Computed values

We ran r²SCAN+rVV10 on R-3 Mo3Te4(01-12) on Fm-3m Cu(100), fit 3 and found that its work of separation W_sep is 0.996 J/m^2, its smallest cross-interface atomic separation is 2.43 Å and its contact potential difference is 0.545 eV.
When R-3m RbTbS2(0001) on R-3m NaHoS2(0001) is calculated with r²SCAN+rVV10, the work of separation W_sep is 1.20 J/m^2, the smallest cross-interface atomic separation is 3.03 Å and the interfacial dipole shift is -1.86 eV.